Simulation summary

Within r2SCAN+rVV10, trigonal AuNbSbTe4 in P3, No. 143 is found to have a ΔH_f of -0.21 eV per atom.
triclinic Cu5InTe4 in P1, No. 1 was studied in r2SCAN, where its ΔH_f equals -0.13 eV per atom.
Within r2SCAN+rVV10, La2CuScS5 in Cmc21 (no spin) is found to have a ΔH_f of -2.10 eV per atom.
monoclinic CdMoTe2 in Cm, No. 8 was studied in r2SCAN+rVV10, where its ΔH_f equals -0.29 eV per atom.
Within r2SCAN, orthorhombic TiNi5Ge in Amm2, No. 38 is found to have a ΔH_f of -0.36 eV per atom.
orthorhombic Ba3RhAs3 in Cmce, No. 64 was studied in r2SCAN, where its ΔH_f equals -1.06 eV per atom.
Measurements on Mo3C2 (phase not stated) find a formation enthalpy of -64 kJ/mol. Within r2SCAN, orthorhombic Mo3C2 in Fddd, No. 70 is found to have a ΔH_f of -0.04 eV per atom.
Within r2SCAN, AlBN2 in Pmc21 is found to have a ΔH_f of -1.42 eV per atom.
monoclinic HfNi2N in P21/c, No. 14 was studied in r2SCAN, where its ΔH_f equals -0.92 eV per atom.
Within r2SCAN, orthorhombic ScRh3O6 in Pca21, No. 29 is found to have a ΔH_f of -1.61 eV per atom.
Within r2SCAN+rVV10, LuVBi2 in Cmcm is found to have a ΔH_f of -0.42 eV per atom.
NbCrCo2 in Cmcm was studied in r2SCAN, where its ΔH_f equals -0.02 eV per atom.
trigonal aluminum monofluoride in P321, No. 150 was studied in r2SCAN, where its ΔH_f equals -2.52 eV per atom.
In the lab, CoO (Fm-3m) shows a formation enthalpy of -55.2 kcal/mol (298 K). Within r2SCAN+U, hexagonal cobalt(II) oxide in P63/mmc, No. 194 is found to have a ΔH_f of -1.15 eV per atom.
trigonal MgCoCuZn2As3 in P-3m1, No. 164 was studied in r2SCAN+rVV10, where its ΔH_f equals -0.16 eV per atom.
Within r2SCAN, VWNi2 in R-3m is found to have a ΔH_f of -0.09 eV per atom.